Computed values

Formula & Case & Functional & Remark & Defect level E(+1/0) − E$_{v}$, hydrostatic strain with ΔV/V₀ = -1.5% [eV] & Defect level E(+1/0) − E$_{v}$, hydrostatic strain with ΔV/V₀ = +1.5% [eV] & CTL (+1/0) referenced to the valence band edge, -2% in-plane biaxial strain on (001) [eV] & CTL (+1/0) referenced to the valence band edge, +2% in-plane biaxial strain on (001) [eV] & (+1/0) charge transition level above the VBM at -1% strain under uniaxial stress along [100], most favorable defect orientation [eV] & (+1/0) charge transition level above the VBM at +1% strain under uniaxial stress along [100], most favorable defect orientation [eV] \\
\hline
aluminium nitride & (C$_\text{N}$–Ti$_\text{Al}$) defect complex, most stable configuration of each charge state & HSE06 & not checked against measurements & 0.668 & 0.668 & 0.779 & 0.553 & 0.692 & 0.645 \\